DFT results

Q: What does r2SCAN+rVV10 give for trigonal samarium oxysulfide (01-11) grown on cubic silicon (100), fit 3?
A: The ideal work of separation is 1.20 J/m^2, the shortest nearest-neighbor distance across the interface is 1.72 Å and the interface dipole potential step ΔV is -1.91 eV.

Q: What does r2SCAN+rVV10 give for Fm-3m GeTe(111) on F-43m AlSb(111)A, fit 4?
A: The ideal work of separation is 0.901 J/m^2, the shortest nearest-neighbor distance across the interface is 2.64 Å and the interface dipole potential step ΔV is 0.629 eV.

Q: What does r2SCAN+rVV10 give for wurtzite-stannite Cu2MgSiSe4 (010) grown on cubic barium stannate (100)?
A: The ideal work of separation is 0.600 J/m^2, the shortest nearest-neighbor distance across the interface is 1.94 Å and the interface dipole potential step ΔV is 0.329 eV.

Q: What does r2SCAN+rVV10 give for tetragonal neodymium oxybromide (001) grown on titanium dioxide (100) [P42/mnm]?
A: The ideal work of separation is 0.182 J/m^2, the shortest nearest-neighbor distance across the interface is 2.98 Å and the interface dipole potential step ΔV is -0.0167 eV.

Task: estimate the r2SCAN+rVV10 result for CsCl-type SmRh (100) grown on 413 MAX phase AlTi4N3 (0001).
Answer: ideal work of separation 4.96 J/m^2, shortest nearest-neighbor distance across the interface 2.33 Å and junction contact potential -0.561 eV

Task: estimate the r2SCAN+rVV10 result for rhombohedral Bi4Te3 (10-11) grown on tetragonal praseodymium oxychloride (001).
Answer: ideal work of separation 0.213 J/m^2, shortest nearest-neighbor distance across the interface 3.23 Å and interface dipole potential step ΔV -0.207 eV

Task: estimate the r2SCAN+rVV10 result for tetragonal tetrapalladium sulfide (100) grown on fcc copper (100), fit 3.
Answer: ideal work of separation 3.29 J/m^2, shortest nearest-neighbor distance across the interface 2.41 Å and junction contact potential 0.428 eV

Task: estimate the r2SCAN+rVV10 result for tetragonal PZT 50/50 (110) [perovskite (100)] grown on tetragonal BaZrN2 (001).
Answer: ideal work of separation 3.09 J/m^2, shortest nearest-neighbor distance across the interface 2.01 Å and interface dipole potential step ΔV 2.34 eV

Task: estimate the r2SCAN+rVV10 result for Fd-3m Si(100) on Fm-3m K2Pt(111).
Answer: ideal work of separation 1.71 J/m^2, shortest nearest-neighbor distance across the interface 2.27 Å and interface dipole potential step ΔV 3.27 eV

Q: What does r2SCAN+rVV10 give for In(101) on ZrC(001) (rock salt structure)?
A: The ideal work of separation is 1.66 J/m^2, the work of adhesion (capped at twice the metal surface energy) is 1.03 J/m^2, the wetting angle θ is 0 ° and the interfacial distance is 2.55 Å.

Task: estimate the r2SCAN+rVV10 result for cubic rubidium chloride (100) grown on cubic cadmium telluride (100).
Answer: ideal work of separation 0.323 J/m^2, shortest nearest-neighbor distance across the interface 2.74 Å and interface dipole potential step ΔV -1.06 eV

Task: estimate the r2SCAN+rVV10 result for rock-salt cadmium oxide (100) grown on rhombohedral barium hexafluorogermanate (01-12).
Answer: ideal work of separation 0.461 J/m^2, shortest nearest-neighbor distance across the interface 2.22 Å and interface dipole potential step ΔV -0.506 eV